We ran transition-state theory on rev-vdW-DF2//r2SCAN+rVV10 on the reaction O-H* + TiCl4 → O-TiCl3* + HCl (first ligand exchange) on chlorinated α-Al₂O₃(0001) surface: 5.1 terminal Cl per nm², 5.1 bridging OH per nm² (1.37 nm² cell) (remark: r2SCAN+rVV10 missed its lab check on barriers) and found that its log10 k for the surface reaction of the adsorbed reactant (k in s⁻¹, 300 °C) is -2.7 and its log10 k for the surface reaction of the adsorbed reactant (k in s⁻¹, 400 °C) is -0.3.

When the reaction SiH2CH3* + H* → SiH2* + CH4(g) (elimination from an adsorbed fragment; the group's CH3 leaves with the other site's H) at the two atoms of one dimer (Ge-SiH2CH3 and Ge-H) on H-terminated Ge(001)-(2×1) except at the reaction site (2.56 nm² cell) is calculated with transition-state theory on r2SCAN+rVV10 (remark: not checked against measurements), the log10(k/s⁻¹) from the start of the reaction path at 300 °C is -8.9, the log10(k/s⁻¹) from the start of the reaction path at 400 °C is -5.7 and the log10(k/s⁻¹) from the start of the reaction path at 500 °C is -3.3.

We ran transition-state theory on HSE06-D3(BJ)//r2SCAN+rVV10 on the reaction Zr-O-H* + Zr(NMe2)4 → Zr-O-Zr(NMe2)3* + HNMe2 (next cycle's ligand exchange; following O-H* + ZrCl4 → O-ZrCl3* + HCl and then O-ZrCl3* + H2O → O-ZrCl2(OH)* + HCl and then O-ZrCl2(OH)* + H2O → O-ZrCl(OH)2* + HCl and then O-ZrCl(OH)2* + H2O → O-Zr(OH)3* + HCl; the grafted Zr is bonded to one O and one OH of the surface) on SiO₂(101) (α-cristobalite, 4.9 single silanols/nm²) (1.63 nm² cell) (remark: r2SCAN+rVV10 missed its lab check on barriers; the products lie above the transition state) and found that its log10 k for the surface reaction of the adsorbed reactant (k in s⁻¹, 100 °C) is 10.8, its log10 k for the surface reaction of the adsorbed reactant (k in s⁻¹, 200 °C) is 11.0, its log10 k for the surface reaction of the adsorbed reactant (k in s⁻¹, 300 °C) is 11.2 and its log10 k for the surface reaction of the adsorbed reactant (k in s⁻¹, 400 °C) is 11.3.

When the reaction N-H* + N-Si(NH2)3* → (N)2Si(NH2)2* + NH3 (condensation; following N-H* + SiCl4 → N-SiCl3* + HCl and then N-SiCl3* + NH3 → N-SiCl2(NH2)* + HCl and then N-SiCl2(NH2)* + NH3 → N-SiCl(NH2)2* + HCl and then N-SiCl(NH2)2* + NH3 → N-Si(NH2)3* + HCl; the grafted Si is bonded to one NH of the surface) on β-Si3N4(0001) with 6.0 NH2 and 6.0 NH per nm² (1.50 nm² cell) is calculated with transition-state theory on HSE06-D3(BJ)//r2SCAN+rVV10 with a CCSD(T) cluster correction (remark: not checked against measurements; a higher saddle may lie on the way), the log_10 of the elementary rate constant k in s⁻¹ for passage over the barrier at T = 100 °C is -17.6, the log_10 of the elementary rate constant k in s⁻¹ for passage over the barrier at T = 200 °C is -11.4, the log_10 of the elementary rate constant k in s⁻¹ for passage over the barrier at T = 300 °C is -7.4 and the log_10 of the elementary rate constant k in s⁻¹ for passage over the barrier at T = 400 °C is -4.6.

We ran transition-state theory on HSE06-D3(BJ)//r2SCAN+rVV10 with a ωB97M-V cluster correction on the etch step (*Si)2(*SiCl)SiCl + Cl(g) → (*Si)(*SiCl)SiCl2 + *Si• (Cl• breaking the Si-Si back bond; biaxially strained by +2%) on Si(100)-(2×1):Cl with one Cl on each dimer atom (1.23 nm² cell) (remark: r2SCAN+rVV10 missed its lab check on barriers; a barrierless path may exist; semilocal DFT tends to lower or remove radicals' barriers; the saddle may be that of another motion) and found that its log10 k (k in s⁻¹) at 25 °C, starting from the adsorbed state is 11.1.

When the reaction SiH3* → SiH2* + H* (decomposition of an adsorbed fragment; the group's H moves to a surface C atom that is bonded to its site) at two bonded surface atoms (C-SiH3 and bare C) on otherwise H-covered diamond(110) (1.07 nm² cell) is calculated with transition-state theory on HSE06-D3(BJ)//r2SCAN+rVV10 with a ωB97M-V cluster correction (remark: r2SCAN+rVV10 missed its lab check on barriers; the reference surface relaxed to a lower form), the log_10 of the elementary rate constant k in s⁻¹ for passage over the barrier at T = 700 °C is 7.5, the log_10 of the elementary rate constant k in s⁻¹ for passage over the barrier at T = 900 °C is 8.5 and the log_10 of the elementary rate constant k in s⁻¹ for passage over the barrier at T = 1100 °C is 9.1.

When the reaction H* + H* → H2(g) (recombinative desorption) at two bonded surface atoms (In-H and N-H) on otherwise clean (101̄0)-oriented InN surface (1.61 nm² cell) is calculated with transition-state theory on rev-vdW-DF2//r2SCAN+rVV10 (remark: r2SCAN+rVV10 missed its lab check on barriers), the log10 of the rate coefficient for crossing the barrier, in s⁻¹, at 400 °C is -3.2, the log10 of the rate coefficient for crossing the barrier, in s⁻¹, at 550 °C is -0.2 and the log10 of the rate coefficient for crossing the barrier, in s⁻¹, at 700 °C is 1.9.

We ran transition-state theory on RPBE//r2SCAN+rVV10 on the ligand transfer F* + AlCl2(CH3) → Cl* + AlFCl(CH3), which hands Cl to a top Sn atom (originally bonded to 6 F) on SnF₄(001) (1.65 nm² cell) (remark: r2SCAN+rVV10 missed its lab check on barriers; a higher saddle may lie on the way) and found that its log10 k (k in s⁻¹) at 150 °C, starting from the adsorbed state is 5.3, its log10 k (k in s⁻¹) at 250 °C, starting from the adsorbed state is 6.7 and its log10 k (k in s⁻¹) at 350 °C, starting from the adsorbed state is 7.6.

When the reaction Ni(CO)4 → Ni(CO)3* + CO (neutral ligand's displacement) on hydroxylated monoclinic HfO2(-111), with 2.3 terminal OH and 2.3 bridging OH per nm² (1.31 nm² cell) is calculated with transition-state theory on rev-vdW-DF2//r2SCAN+rVV10 (remark: not checked against measurements), the log10 k (s⁻¹) for barrier crossing from the adsorbed state, 300 °C is 4.3 and the log10 k (s⁻¹) for barrier crossing from the adsorbed state, 400 °C is 5.6.

When the reaction H2O → OH* + H* (dissociative adsorption) on bare wurtzite ZnO(10-10) (1.34 nm² cell) is calculated with transition-state theory on rev-vdW-DF2//r2SCAN+rVV10 (remark: r2SCAN+rVV10 missed its lab check on barriers; a higher saddle may lie on the way; a lower path may exist), the log10 k for the surface reaction of the adsorbed reactant (k in s⁻¹, 100 °C) is 6.9, the log10 k for the surface reaction of the adsorbed reactant (k in s⁻¹, 200 °C) is 8.3, the log10 k for the surface reaction of the adsorbed reactant (k in s⁻¹, 300 °C) is 9.2 and the log10 k for the surface reaction of the adsorbed reactant (k in s⁻¹, 400 °C) is 9.8.

We ran transition-state theory on r2SCAN+rVV10 on the etch step *SnF2 + HCl(g) → *SnF2-Cl + H (on 1 O) (HCl splitting its H-Cl bond) on fluorinated rutile SnO₂(110) with 4.7 terminal and 4.7 bridging F per nm² (at a site with one Sn that starts bonded to O at 2.02, O at 2.02, O at 2.03, O at 2.03, F at 2.08 and F at 2.08 Å, 1.29 nm² cell) (remark: not checked against measurements; may be too low, as electrons may enter the slab's coarsely sampled conduction band; sensitive to the slab's thickness) and found that its log₁₀ of the surface reaction rate constant k (s⁻¹) from the adsorbed state at 25 °C is -11.2, its log₁₀ of the surface reaction rate constant k (s⁻¹) from the adsorbed state at 250 °C is -2.0 and its log₁₀ of the surface reaction rate constant k (s⁻¹) from the adsorbed state at 600 °C is 2.9.

We ran transition-state theory on rev-vdW-DF2//r2SCAN+rVV10 on the ligand transfer F* + Si(CH3)4 → CH3* + SiF(CH3)3, which hands CH3 to a top Sc atom (originally bonded to 6 F) on hexacoordinate site on the (100) face of ScF₃ (1.62 nm² cell) (remark: r2SCAN+rVV10 missed its lab check on barriers; the products lie above the transition state) and found that its log10 k (k in s⁻¹) at 150 °C, starting from the adsorbed state is -10.4, its log10 k (k in s⁻¹) at 250 °C, starting from the adsorbed state is -6.1 and its log10 k (k in s⁻¹) at 350 °C, starting from the adsorbed state is -3.2.

We ran transition-state theory on r2SCAN+rVV10 on the reaction O-Y(MeCp)2* + H2O → O-Y(MeCp)(OH)* + MeCpH (co-reactant's ligand exchange; following O-H* + Y(MeCp)3 → O-Y(MeCp)2* + MeCpH; the grafted Y is bonded to one O and one OH of the surface) on hydroxylated bixbyite Y₂O₃(111), OH_br density = 3.1 nm⁻² (br = bridging) (1.94 nm² cell) (remark: this method missed its lab check on barriers; the barrier may be largely the molecule's release from another site; the products lie above the transition state) and found that its log10 k (s⁻¹) for barrier crossing from the adsorbed state, 400 °C is 6.3.

We ran transition-state theory on RPBE//r2SCAN+rVV10 on the reaction NH2(g) + H* → NH3(g) (abstraction by a radical) at a surface Si atom on H/3C-SiC(001)-2×1 (1.52 nm² cell) (remark: r2SCAN+rVV10 missed its lab check on barriers; a higher saddle may lie on the way; an electron probably moves on adsorption; other bonds change too; the surface has already gained unpaired spins) and found that its log10 k (s⁻¹) for barrier crossing from the adsorbed state, 1100 °C is 11.9 and its log10 k (s⁻¹) for barrier crossing from the adsorbed state, 1350 °C is 12.6.

We ran transition-state theory on r2SCAN+rVV10 on the reaction O-H* + La(iPrCp)3 → O-La(iPrCp)2* + iPrCpH (first ligand exchange) on hydroxylated hexagonal La₂O₃(0001) (10.0 OH nm⁻²) (1.20 nm² cell) (remark: this method missed its lab check on barriers; a higher saddle may lie on the way; crowded by its periodic images; the products lie above the transition state) and found that its log10 k (s⁻¹) for barrier crossing from the adsorbed state, 100 °C is 4.1, its log10 k (s⁻¹) for barrier crossing from the adsorbed state, 200 °C is 5.9, its log10 k (s⁻¹) for barrier crossing from the adsorbed state, 300 °C is 7.1 and its log10 k (s⁻¹) for barrier crossing from the adsorbed state, 400 °C is 7.9.

We ran transition-state theory on rev-vdW-DF2//r2SCAN+rVV10 on the reaction Si2H5* → SiH2* + SiH3* (decomposition of an adsorbed fragment; the group's SiH3 moves to a surface Ge atom that is three or more bonds from its site, and its Si atom bonds to a surface Ge atom that is two bonds from its site) at the two atoms of one dimer (Ge-Si2H5 and Ge-H) on (001)-(2×1) surface of Si with a Ge surface layer one atom thick, clean away from the reaction site (2.36 nm² cell) (remark: r2SCAN+rVV10 missed its lab check on barriers; a lower path may exist; a state with two lone dangling bonds may have a lower, spin-polarized form; the reference surface relaxed to a lower form) and found that its log10 of the rate coefficient for crossing the barrier, in s⁻¹, at 600 °C is 0.4.